DFT results

According to r²SCAN, rhombohedral LiAl2O4H (R-3m, #166) has a ρ of 3.30 g/cm^3, a signed distance to the hull of all other phases (positive above) of 63 meV per atom and an atomisation energy per atom of 5.48 eV/atom. At the r2SCAN+rVV10 level, Sr8As5Br (I-4) shows a ρ of 4.54 g/cm^3, a signed distance to the hull of all other phases (positive above) of -22 meV per atom and an atomisation energy per atom of 3.83 eV/atom. According to r2SCAN+rVV10, orthorhombic In4Te2S (P2_12_12, #18) has a ρ of 5.94 g/cm^3, a signed distance to the hull of all other phases (positive above) of 18 meV per atom and an atomisation energy per atom of 3.10 eV/atom. According to r²SCAN, hexagonal Ni3Ge (P6_3/mmc, #194) has a ρ of 9.37 g/cm^3, an atomisation energy per atom of 4.66 eV/atom and a D(EF) of 0.544 per eV per atom. According to r²SCAN, tetragonal ordered Hg0.5Cd0.5I2 (I-4, #82) has a ρ of 5.23 g/cm^3, a signed distance to the hull of all other phases (positive above) of 4 meV per atom and an atomisation energy per atom of 1.63 eV/atom. According to r²SCAN, LiNi2Sn (Fm-3m) has a ρ of 7.69 g/cm^3, a signed distance to the hull of all other phases (positive above) of 20 meV per atom, an atomisation energy per atom of 3.76 eV/atom and a D(EF) of 0.57 per eV per atom. According to r2SCAN+rVV10, tetragonal Na2ScIn3Te6 (I4/mcm, #140) has a ρ of 5.26 g/cm^3, a signed distance to the hull of all other phases (positive above) of 107 meV per atom and an atomisation energy per atom of 3.21 eV/atom. According to r2SCAN+rVV10, triclinic In2Te4S (P-1, #2) has a ρ of 5.55 g/cm^3, a signed distance to the hull of all other phases (positive above) of 35 meV per atom and an atomisation energy per atom of 2.99 eV/atom. At the r²SCAN level, CoNi5Si2 (P4/mmm) shows a ρ of 8.14 g/cm^3, a signed distance to the hull of all other phases (positive above) of 26 meV per atom, an atomisation energy per atom of 5.06 eV/atom and a D(EF) of 0.29 per eV per atom. According to r²SCAN, trigonal CaBi6S4 (P-3m1, #164) has a ρ of 7.07 g/cm^3, a signed distance to the hull of all other phases (positive above) of 52 meV per atom, an atomisation energy per atom of 3.10 eV/atom and a D(EF) of 0.09 per eV per atom. At the r²SCAN level, cubic MnOs (Pm-3m, #221) shows a ρ of 15.12 g/cm^3, a signed distance to the hull of all other phases (positive above) of 55 meV per atom, an atomisation energy per atom of 5.69 eV/atom and a D(EF) of 0.43 per eV per atom. At the r2SCAN+rVV10 level, orthorhombic Rb2CuPd2S4 (Fmmm, #69) shows a ρ of 4.44 g/cm^3, a signed distance to the hull of all other phases (positive above) of 34 meV per atom and an atomisation energy per atom of 3.78 eV/atom.